NbW2Mo3 (Cmm2) was studied in PET-OMat-S (machine-learned potential), where its shear modulus (Hill average) equals 105.7 GPa, its Young's modulus (Hill average) equals 277.9 GPa, its Poisson's ratio (Hill average) equals 0.315, its longitudinal speed of sound in a polycrystal equals 5.543 km/s, its transverse speed of sound in a polycrystal equals 2.883 km/s and its elastic Debye temperature equals 378.9 K.
Within DFT-LDA, Al5PAs3Sb (R3m) is found to have a shear modulus (Hill average) of 38.78 GPa, a Young's modulus (Hill average) of 98.72 GPa, an elastic constant C11 of 131.1 GPa, an elastic constant C12 of 45.83 GPa and an elastic constant C13 of 38.81 GPa.
GaAl2AsP2 (Imm2) was studied in MACE-MPA-0+D3(BJ) (machine-learned potential), where its shear modulus (Hill average) equals 41.33 GPa, its Young's modulus (Hill average) equals 108.0 GPa and its energy of mixing from GaAl2P3 and GaAl2As3 in the Imm2 structure equals -2.630 meV/atom.
HfZr2Si3N8 (Pm) was studied in DFT (PBEsol), where its shear modulus (Hill average) equals 39.40 GPa, its Young's modulus (Hill average) equals 106.1 GPa, its highest zone-centre vibration of the computed cell equals 946.6 cm⁻¹, its Poisson's ratio (Hill average) equals 0.346, its longitudinal speed of sound in a polycrystal equals 5.757 km/s and its transverse speed of sound in a polycrystal equals 2.791 km/s.
Within SevenNet-0 (machine-learned potential), copper indium aluminum oxide (Cu4In3AlO8) (P2/m) is found to have a shear modulus (Hill average) of 33.70 GPa, a Young's modulus (Hill average) of 93.17 GPa and a Poisson's ratio (Hill average) of 0.382.
Within MACE-MPA-0 (machine-learned potential), yttrium tantalum niobium oxide (Y2TaNbO8) (P-1) is found to have a shear modulus (Hill average) of 81.43 GPa, a Young's modulus (Hill average) of 211.3 GPa, a highest zone-centre vibration of the computed cell of 788.6 cm⁻¹, a Poisson's ratio (Hill average) of 0.297, a longitudinal speed of sound in a polycrystal of 6.904 km/s and a transverse speed of sound in a polycrystal of 3.709 km/s.
Within DFT (PBEsol), scandium indium oxide (ScInO3) (R3c) is found to have a shear modulus (Hill average) of 70.87 GPa, a Young's modulus (Hill average) of 187.9 GPa, an elastic constant C11 of 299.0 GPa, an elastic constant C12 of 158.6 GPa and an elastic constant C13 of 123.4 GPa.
Fe2CoPt2Ni3 intermetallic (C2/m) was studied in MACE-MPA-0 (machine-learned potential), where its shear modulus (Hill average) equals 99.00 GPa and its Young's modulus (Hill average) equals 256.7 GPa.
Within PBE+D3(BJ), GaAlSbAs (Pm) is found to have a shear modulus (Hill average) of 35.13 GPa, a Young's modulus (Hill average) of 88.21 GPa, a highest zone-centre vibration of the computed cell of 350.2 cm⁻¹, an energy of mixing from GaAlSb2 and GaAlAs2 in the R3m structure of 32.16 meV/atom, a Poisson's ratio (Hill average) of 0.255 and a Vickers hardness (empirical estimate) of 5.305 GPa.
MgIn6HfO12 (C2) was studied in MACE-MPA-0+D3(BJ) (machine-learned potential), where its shear modulus (Hill average) equals 16.65 GPa, its Young's modulus (Hill average) equals 47.23 GPa, its highest zone-centre vibration of the computed cell equals 706.9 cm⁻¹, its Poisson's ratio (Hill average) equals 0.418, its longitudinal speed of sound in a polycrystal equals 4.461 km/s and its transverse speed of sound in a polycrystal equals 1.672 km/s.
Ga2Al2Sb3As (P3m1) was studied in PET-MAD-S 1.6 (machine-learned potential), where its shear modulus (Hill average) equals 31.77 GPa, its Young's modulus (Hill average) equals 79.93 GPa, its elastic constant C11 equals 100.2 GPa, its elastic constant C12 equals 37.55 GPa, its elastic constant C13 equals 25.08 GPa and its elastic constant C33 equals 119.4 GPa.
Within SevenNet-l3i5 (machine-learned potential), silver tin antimonide (Ag12Sn3Sb) (Pmm2) is found to have a shear modulus (Hill average) of 10.15 GPa, a Young's modulus (Hill average) of 29.17 GPa and a Poisson's ratio (Hill average) of 0.438.